DFT results

When Cd1 Pb1 Se4 Sn2 in P2/m (+1.6% biaxial strain in (001), no Poisson relaxation) is calculated with DFT (r2SCAN), the E(ε) − E(0) is 5.080 meV per atom and the average in-plane normal stress (+ tensile, − compressive) is 1.837 GPa.